Computed values

[BEEF-vdW on rescaled rev-vdW-DF2 geometries] subsurface interstitial H under the TiN(100) surface, 1.4 H atoms/nm², most stable site up to 2.15 Å deep (remark: the same calculation in rev-vdW-DF2 missed its lab check on pure metals; reference state: run without spin, though it may be magnetic): relative energy (on-surface hydrogen taken as zero) = 1.70 eV